Crystal, Space group, System, experiment, Method, Remark, Result
SiW, No. 187, -, -, PBEsol, without LO-TO splitting, maximum zone-center phonon frequency (no LO-TO splitting) 412 cm^-1
Co4NiSi10, No. 12, +0.8% uniaxial strain along [001], -, optB88-vdW, -, mean density of states in a window of roughly ±0.4 eV centred on EF 0.290 states/eV per atom
cubic perovskite cesium cadmium fluoride, No. 221, -, -, PBEsol+D3, -, mean atomic volume 17.6 A^3/atom
BiFeO3 (bismuth ferrite), No. 160, at 16 GPa, "BiFeO3 (perovskite): saturation moment per atom = 0.01 μB (in a saturating field, 5 K, weak ferromagnetism of canted antiferromagnet, epitaxial film, SQUID magnetometry)", r²SCAN, -, net magnetic moment μ 0.69 μB per atom
trigonal selenium, -, +2% biaxial strain in the (0001) plane, -, PBE+D3(BJ), -, strain energy Es 1.525 meV/atom; direction-averaged in-plane stress σip (positive for tension) 0.537 GPa
Al2AsSb, No. 160, +0.75% biaxial strain in the (0001) plane, -, LDA, -, frequency of the lowest Γ-point optical mode (negative values denote imaginary frequencies) 56.91 cm^-1
WMoTe4, Pmmn, -, -, rVV10, -, calculated smallest direct gap 0.831 eV
GeHf2NbO8, No. 12, -, -, PBEsol, -, average Nb-site bond length (8 nearest neighbors) 2.118 Å
HfZr3O8, R-3m, at 7.5 GPa, -, PBE, -, mean atomic volume 10.8 A^3/atom
AsBiSeTe2, No. 160, -, -, optB88-vdW, -, C33 32.53 GPa; C44 17.28 GPa
chalcopyrite copper gallium sulfide, No. 122, -, -, PET-OMAD-S (machine-learned potential), -, formation energy -0.62 eV atom⁻¹
CdPbSSe, No. 160, -, -, BLYP, -, calculated band gap 1.13 eV